Computed values

## Pd2LaP2 (space group I4/mmm, no. 139)
DFT-r2SCAN results
remark: doubtful: it includes the strain energy of another functional's geometry
energy of formation: -1.08 eV/atom

## NbW2S4Se2 (space group Cm, no. 8)
DFT-PBE results
remark: doubtful: it includes the strain energy of another functional's geometry
energy of formation: -0.82 eV/atom

## Mn3Cr3Na4O12 (space group F222, no. 22)
PBE+U results
energy of formation: -1.90 eV/atom

## Sn4Ni3Au (space group Pmma, no. 51)
r2SCAN+rVV10 results
remark: doubtful: it includes the strain energy of another functional's geometry
energy of formation: -0.21 eV/atom

## ordered Ba1.5Sr1.5PbS (space group P-4m2, no. 115)
LAK results
remark: doubtful: it includes the strain energy of another functional's geometry
energy of formation: -1.20 eV/atom

## PdW2NbSi5 (space group Cm, no. 8)
DFT-PBEsol results
energy of formation: -0.35 eV/atom

## Sn4Rh6YLa (space group P6/mmm, no. 191)
PET-OMat-S (machine-learned potential) results
energy of formation: -0.60 eV/atom

## AlLiK4F8 (space group C2/m, no. 12)
DFT-PBE results
energy of formation: -3.03 eV/atom

## NiIrMn6 (space group P4/mmm, no. 123)
DFT (LDA) results
energy of formation: -0.06 eV/atom

## ordered SrHf0.5Ti0.5O3 (space group I4/m, no. 87)
DFT-r2SCAN results
remark: doubtful: it includes the strain energy of another functional's geometry
energy of formation: -3.54 eV/atom

## MoSiC2 (space group P3m1, no. 156)
PET-OMAD-S (machine-learned potential) results
energy of formation: 0.21 eV/atom

## Al5GaInAs7 (space group Cm, no. 8)
vdW-DF-C09 results
remark: doubtful: it includes the strain energy of another functional's geometry
energy of formation: -0.41 eV/atom

## Mn2Ba2As2O (space group P63/mmc, no. 194)
DFT-PBE results
remark: not the ground state; doubtful: it includes the strain energy of another functional's geometry
energy of formation: -1.01 eV/atom

## ordered Mg0.25Cd0.25Zn0.5O (space group P3m1, no. 156), ordered, space group P3m1, 30% unlike pairs
DFT (LDA) results
energy of formation: -1.75 eV/atom

## FeTe2 (space group P63/mmc, no. 194)
DFT (LDA) results
energy of formation: 0.02 eV/atom
expt.: FeTe2 (Pnnm): formation enthalpy = -17.2 kcal/mol (298 K)

## PtTaSe4 (space group P2/m, no. 10)
PBE+D3(BJ) results
energy of formation: -0.44 eV/atom